DFT results

a-InGaZnO4 (cooling rate 270 K/ps), O atom (bonded to 4 In; 3.51 Å from the defect) at an O vacancy (charge 0; the missing O was bonded to 3 In and 1 Ga; nearest metals In at 1.5 Å, In at 2.1 Å, In at 2.4 Å, Ga at 2.8 Å and In at 3.7 Å); HSE06 on r²SCAN geometries (remark: such values missed their lab check; a learned potential made the glass); C_Q(¹⁷O) -2.26 MHz